First-principles data

The (110) surface of MgHg$_3$Se$_4$ (I$\bar{4}$2m) (Hg$_2$Se$_2$ termination above MgHgSe$_2$, from the bulk band edges) was studied in hybrid DFT (HSE06), where its electron affinity equals 5.37 eV.
The (100) surface of Cd3ZnO4 (Pmn21) (ending in O over 2 Cd, from the bulk band edges) was studied in DFT (r2SCAN), where its electron affinity equals 5.39 eV.
The (001) surface of BaY2PtO5 (P4/mbm) (ending in half a plane of O over BaPt, from the bulk band edges) was studied in hybrid DFT (HSE06), where its electron affinity equals 1.23 eV.
Within r2SCAN+rVV10, the (001) surface of Cs2YbCl4 (I4/mmm) (ending in Cl over Cs, from the bulk band edges) (remark: The ionisation energy lies outside the usual range, so it may be wrong) is found to have an electron affinity of 0.88 eV.
Within hybrid DFT (HSE06), the (101) surface of AsO2 (Pnma) (ending in As over 2 O, from the bulk band edges) is found to have an electron affinity of 2.95 eV.
The (0001) surface of quartz (SiO$_2$) (P3$_2$21) (O termination above Si, from the bulk band edges) was studied in hybrid DFT (HSE06), where its electron affinity equals 3.60 eV. In experiments on SiO2 (amorphous), the electron affinity is 0.9 eV (298 K).
Within DFT (r2SCAN), the (10$\bar{1}$0) surface of Er$_3$CuSnS$_7$ (P6$_3$) (S termination above S and Er, from the bulk band edges) (remark: 4f levels left out) is found to have an electron affinity of 3.96 eV.
The (110) surface of CuInSiTe$_4$ (I$\bar{4}$) (CuInTe$_2$ termination above Te, from the bulk band edges) was studied in r2SCAN+rVV10, where its electron affinity equals 4.27 eV.
The (010) surface of MgTi$_{11}$O$_{20}$ (Cm) (2 O termination above Ti$_2$O$_2$, Ti$_2$O$_2$, 2 O and MgTiO$_2$, from the bulk band edges) was studied in hybrid DFT (HSE06), where its electron affinity equals 3.43 eV.
Within hybrid DFT (HSE06), the (011) surface of CaAg$_2$F$_6$ (P$\bar{1}$) (F termination above 2 F, from the bulk band edges) is found to have an electron affinity of 6.30 eV.
Within r2SCAN+U, the (111) surface of Sc2CrF8 (C2/m) (ending in F over F and F, from the bulk band edges) is found to have an electron affinity of 3.18 eV.
The (010) surface of NaLa2OsO6 (P21/c) (ending in O over O and La, from the bulk band edges) was studied in hybrid DFT (HSE06), where its electron affinity equals 3.10 eV.
Within hybrid DFT (HSE06), the (01$\bar{1}$2) surface of InCrF$_6$ (R$\bar{3}$) (F termination above 2 F, from the bulk band edges) is found to have an electron affinity of 5.06 eV.
The (100) surface of Zn$_2$Sn$_2$AsP$_3$ (C2) (a half-occupied layer of P termination above ZnSn, from the bulk band edges) was studied in DFT (r2SCAN), where its electron affinity equals 4.32 eV.
The (010) surface of Zn2MnTe3 (Cc) (ending in Zn2Te2 over ZnMnTe2, from the bulk band edges) was studied in hybrid DFT (HSE06), where its electron affinity equals 3.17 eV.
The (001) surface of KHTeOF$_4$ (P2$_1$) (O termination above HF, from the bulk band edges) was studied in hybrid DFT (HSE06), where its electron affinity equals 1.57 eV.